DFT results

Calculations on Cd2Zn3Se5 [Imm2] with HSE06 hybrid DFT (remark: doubtful: it includes the strain energy of another functional's geometry) yield an enthalpy of formation of -0.82 eV/atom.
With PET-OMat-S (machine-learned potential), we obtain for orthorhombic HfVC [Fmmm] an enthalpy of formation of -0.11 eV/atom.
Calculations on Zr2GaC [P63/mmc] with r2SCAN meta-GGA yield an enthalpy of formation of -0.87 eV/atom.
Calculations on orthorhombic LaZnSi [Imma] with r2SCAN+rVV10 (remark: doubtful: it includes the strain energy of another functional's geometry) yield an enthalpy of formation of -0.65 eV/atom.
With MACE-MPA-0 (machine-learned potential), we obtain for tetragonal La₂PdCu [P4/mmm] an enthalpy of formation of -0.45 eV/atom.
With DFT (PBEsol), we obtain for LaCePt2In6 [Amm2] an enthalpy of formation of -0.55 eV/atom.
With PET-OMat-S (machine-learned potential), we obtain for trigonal CsZnSbBr₆ [P312] an enthalpy of formation of -1.11 eV/atom.
Calculations on cubic MgTiRhAl [F-43m] with MS1 yield an enthalpy of formation of -0.60 eV/atom.
Calculations on trigonal HfTaNb₂C₂ [P3m1] with DFT (PBEsol) yield an enthalpy of formation of -0.59 eV/atom.
Calculations on tetragonal TaAuPtPd [I-4m2] with r2SCAN+SOC yield an enthalpy of formation of -0.41 eV/atom.
Calculations on GeSi9C2 [Pmm2] with HSE06 hybrid DFT yield an enthalpy of formation of 0.22 eV/atom.
With optB88-vdW, we obtain for rhombohedral GaIn₄As₃Bi₂ [R3m] (remark: doubtful: it includes the strain energy of another functional's geometry) an enthalpy of formation of -0.09 eV/atom.